crystal & symmetry & theory & remark & result \\
\hline
AlGa$_{2}$B$_{3}$ & P$\bar{1}$ & r2SCAN meta-GGA & - & calculated density 4.34 g/cm3; formation energy with respect to competing phases 96 meV per atom; E$_{coh}$ 4.58 eV atom⁻¹; total DOS at the Fermi energy 0.19 per eV per atom \\
RuCo$_{3}$La$_{2}$ & C2/m & r2SCAN meta-GGA & - & V/N 18 Å3/atom \\
MnGaBO5 & P21/c & r2SCAN+U & - & magnetic moment per atom 0.0 μB/atom \\
Rb2Li8Ca7B54F8 & P4mm & HSE06 hybrid DFT & - & calculated smallest direct band-gap energy E$_{g}$,dir 0.44 eV \\
CaInO(AsO4) & P-1 & r2SCAN+U+rVV10 & - & formation enthalpy -2.2 eV atom⁻¹ \\
ordered Ta$_{0.25}$Nb$_{0.75}$N & P$\bar{6}$ & the RPA on the bulk modulus (on r2SCAN's orbitals) & - & random phase approximation (RPA) bulk modulus B 305 GPa \\
W$_{2}$YO$_{6}$ & C2/m & r2SCAN+U & - & formation enthalpy -2.5 eV atom⁻¹ \\
TiCu3P2 & P-3m1 & r2SCAN+rVV10 & the magnetic order is undecided & maximum magnetic moment on an individual atom 0.60 μ_B; net magnetization 0.00 T; absolute value of the spin polarization at E$_{F}$ 0.00 %; magnetic energy difference ΔE = E$_{other}$ − E$_{FM}$ (lowest-energy other order) -4 meV per magnetic atom \\